First-principles data

- amorphous SiO2 with one OH group to six Si (modelled as Si36O75H6), reaction Si-OH + H2S → Si-SH + H2O of one molecule with one Si-OH bond, at one 1.61 Å bond picked for a low transition state, with the attacked Si bonded to 4 O, and the leaving O to 1 H and 1 Si at an angle of 125° to the bond: PBE0-D3(BJ) on r2SCAN+rVV10 geometries (remark: the glass is a bond-switching model) theoretical E_g(Γ) before the molecule arrives 8.26 eV, theoretical cell bandgap at the Γ point with the molecule adjacent, prior to reaction 6.58 eV, theoretical HOMO–LUMO gap of the product cell at Γ 6.52 eV
- amorphous HfSiO4, reaction Si-O + H2S → Si-SH + H-O of one molecule with one Si-O bond, at one 1.61 Å bond picked for a low transition state and for a low product, with the attacked Si bonded to 4 O, and the leaving O to 1 Si and 1 Hf at an angle of 137° to the bond: PBE0-D3(BJ) on r2SCAN+rVV10 geometries (remark: a learned potential made the glass; the highest of 2 saddles; the attacked bond doesn't fully break; a higher saddle may lie on the way) theoretical zone-centre energy gap of the cell at the reaction's saddle point 5.59 eV